Calculated properties

GaAs0.0625P0.9375/In0.3125Al0.5625Ga0.125P on AlP(001); HSE06 + spin-orbit coupling; conduction band offset E_c(In0.3125Al0.5625Ga0.125P) − E_c(GaAs0.0625P0.9375) -0.339 eV; valence band offset E_v(GaAs0.0625P0.9375) − E_v(In0.3125Al0.5625Ga0.125P) 0.230 eV; calculated bandgap of GaAs0.0625P0.9375 2.148 eV; calculated bandgap of In0.3125Al0.5625Ga0.125P 2.039 eV
Os(0001)–ML GaTe interface; r2SCAN+rVV10; ideal work of separation (unrelaxed) 1.237 J/m^2; sheet-to-surface distance 2.528 Å; WF of the contact 5.497 eV; vacuum level shift on adding the 2D layer -1.177 eV